{"formula": "MnFeTi2O6", "sg": "R3", "case": "at 4.5 GPa", "xc": "WC", "density of states within about 0.2 eV of the Fermi level [states/eV per atom]": 0.398, "spin polarisation near the Fermi level [%]": 84.79, "largest spin moment on one atom [μB]": 3.759}
{"formula": "rock-salt HfN", "xc": "WC", "density of states within about 0.2 eV of the Fermi level [states/eV per atom]": 0.311, "mean Fermi velocity [10⁵ m/s]": 10.72}
{"formula": "hcp Ru", "sg": "P63/mmc", "xc": "DFT-r2SCAN", "density of states within about 0.2 eV of the Fermi level [states/eV per atom]": 0.757, "mean Fermi velocity [10⁵ m/s]": 7.137}
{"formula": "TaNb2N3", "sg": "P-6m2", "case": "+2.25% biaxial strain in the (0001) plane", "xc": "DFT (LDA)", "density of states within about 0.2 eV of the Fermi level [states/eV per atom]": 0.118, "energy relative to the unstrained cell [meV/atom]": 25.93, "mean in-plane stress, positive in tension [GPa]": 16.89}